Simulation summary

crystal  symmetry  theory  result
CsNaLiBr$_{3}$ (cesium sodium lithium bromide)  Cmcm  r2SCAN+rVV10  mean Bader basin volume V$_{Bader}$ of Cs 38.5 Å3; mean Bader basin volume V$_{Bader}$ of Na 9.4 Å3; mean Bader basin volume V$_{Bader}$ of Li 3.8 Å3; mean Bader basin volume V$_{Bader}$ of Br 43.8 Å3
ScCoRuGe (scandium cobalt ruthenium germanide)  F$\bar{4}$3m  r2SCAN  mean Bader basin volume V$_{Bader}$ of Sc 9.2 Å3; mean Bader basin volume V$_{Bader}$ of Co 13.3 Å3; mean Bader basin volume V$_{Bader}$ of Ru 17.7 Å3; mean Bader basin volume V$_{Bader}$ of Ge 14.7 Å3
intermetallic Sr$_{2}$In$_{3}$Al  P3m1  r2SCAN  mean Bader basin volume V$_{Bader}$ of Sr 20.5 Å3; mean Bader basin volume V$_{Bader}$ of In 34.5 Å3; mean Bader basin volume V$_{Bader}$ of Al 27.4 Å3
intermetallic ScHfSn$_{4}$  Amm2  r2SCAN  mean Bader basin volume V$_{Bader}$ of Sc 12.7 Å3; mean Bader basin volume V$_{Bader}$ of Hf 17.3 Å3; mean Bader basin volume V$_{Bader}$ of Sn 27.1 Å3
Rb2YBiSe4  P2/m  r2SCAN+rVV10  mean Bader basin volume V$_{Bader}$ of Rb 28.3 Å3; mean Bader basin volume V$_{Bader}$ of Y 15.6 Å3; mean Bader basin volume V$_{Bader}$ of Bi 23.8 Å3; mean Bader basin volume V$_{Bader}$ of Se 37.8 Å3
Sc3AuN  Imma, #74  r2SCAN  mean Bader basin volume V$_{Bader}$ of Sc 11.0 Å3; mean Bader basin volume V$_{Bader}$ of Au 36.7 Å3; mean Bader basin volume V$_{Bader}$ of N 14.4 Å3
Cs$_{2}$TlVSe$_{4}$ (cesium thallium vanadium selenide)  I$\bar{4}$2m  r2SCAN+rVV10  mean Bader basin volume V$_{Bader}$ of Cs 36.5 Å3; mean Bader basin volume V$_{Bader}$ of Tl 33.5 Å3; mean Bader basin volume V$_{Bader}$ of V 11.1 Å3; mean Bader basin volume V$_{Bader}$ of Se 39.6 Å3
intermetallic LaMgAg$_{2}$  P6$_{3}$/mmc  r2SCAN  mean Bader basin volume V$_{Bader}$ of La 24.7 Å3; mean Bader basin volume V$_{Bader}$ of Mg 9.9 Å3; mean Bader basin volume V$_{Bader}$ of Ag 30.9 Å3
TlNbAs$_{2}$O$_{8}$  P$\bar{3}$m1  r2SCAN  mean Bader basin volume V$_{Bader}$ of Tl 30.8 Å3; mean Bader basin volume V$_{Bader}$ of Nb 8.8 Å3; mean Bader basin volume V$_{Bader}$ of As 8.1 Å3; mean Bader basin volume V$_{Bader}$ of O 17.0 Å3
Ba3Pd3Au2  Cmcm  r2SCAN  mean Bader basin volume V$_{Bader}$ of Ba 27.7 Å3; mean Bader basin volume V$_{Bader}$ of Pd 28.8 Å3; mean Bader basin volume V$_{Bader}$ of Au 29.2 Å3
InSnS$_{3}$ (indium tin sulfide)  P$\bar{3}$1m  r2SCAN+rVV10  mean Bader basin volume V$_{Bader}$ of In 15.8 Å3; mean Bader basin volume V$_{Bader}$ of Sn 20.4 Å3; mean Bader basin volume V$_{Bader}$ of S 28.9 Å3
AcScO$_{3}$ (actinium scandium oxide)  Imma  r2SCAN  mean Bader basin volume V$_{Bader}$ of Sc 8.0 Å3; mean Bader basin volume V$_{Bader}$ of Ac 21.0 Å3; mean Bader basin volume V$_{Bader}$ of O 13.4 Å3
intermetallic Rh$_{2}$ZnAl  Pmma  r2SCAN  mean Bader basin volume V$_{Bader}$ of Rh 18.7 Å3; mean Bader basin volume V$_{Bader}$ of Zn 10.5 Å3; mean Bader basin volume V$_{Bader}$ of Al 5.0 Å3
TiCaGeO$_{5}$  C2/c  r2SCAN  mean Bader basin volume V$_{Bader}$ of Ca 12.1 Å3; mean Bader basin volume V$_{Bader}$ of Ti 6.8 Å3; mean Bader basin volume V$_{Bader}$ of Ge 7.7 Å3; mean Bader basin volume V$_{Bader}$ of O 14.0 Å3
Mg$_{4}$RhGe (magnesium rhodium germanide)  C2/c  r2SCAN  mean Bader basin volume V$_{Bader}$ of Mg 8.4 Å3; mean Bader basin volume V$_{Bader}$ of Rh 40.9 Å3; mean Bader basin volume V$_{Bader}$ of Ge 49.1 Å3
intermetallic Mg$_{2}$AgBi  P4/mmm  r2SCAN  mean Bader basin volume V$_{Bader}$ of Mg 7.4 Å3; mean Bader basin volume V$_{Bader}$ of Ag 34.5 Å3; mean Bader basin volume V$_{Bader}$ of Bi 40.0 Å3